Computed values

Compound  Symmetry  System  Functional  Remark  γ_surf [J m-2]
AsGeLaO6(11-20) surface  P312  -  DFT-r2SCAN  -  1.11
NiAlSi  P3m1  (0001) surface, no spin  DFT-r2SCAN  -  1.59
CoCuHf3InIrSb2(0 0 1) surface  Pm  -  DFT-r2SCAN  -  1.04
dihafnium nitride(0 0 1) surface  I41/amd  -  DFT-r2SCAN  -  1.95
Pd6SiSb  Pmc21  (101) surface  DFT-r2SCAN  -  1.20
Bi7In3IrO28Ta4Tl(0 1 0) surface  P1  -  DFT-r2SCAN  perhaps lowered by a distortion  0.91
S2Sc2Te(1 1 1) surface  Fddd  -  DFT-r2SCAN  -  0.49
lanthanum copper silicide (LaCuSi)  P63/mmc  (10-12)-oriented surface  DFT-r2SCAN  -  1.09
titanium nickel platinum nitride (Ti7Ni3Pt6N3)  Pm-3m  (1 0 0)-oriented surface, spin-unpolarized  DFT-PBEsol  -  2.11
AgF  P63/mmc  (11-22) surface  DFT-r2SCAN  -  0.48
Hf2Ir2Rh5Sb7Ta4(0 1 -1) surface  P1  -  DFT-r2SCAN  may be polar  1.75
copper aluminum antimonide (Cu24Al7Sb)  Amm2  (1 2 0)-oriented surface  DFT-r2SCAN  -  1.28
ScZr4Co2Ni3Sn5  C2  (221) surface  DFT-r2SCAN  -  1.75
body-centered cubic barium metal(1 0 0) surface  -  -  DFT-r2SCAN  -  0.34
yttrium silver zirconium fluoride (YAgZrF8)  C2/c  (1 1 0)-oriented surface  DFT-r2SCAN  -  0.48
NaCa3Mn6O16  Cm  (100) surface  DFT-r2SCAN  -  1.00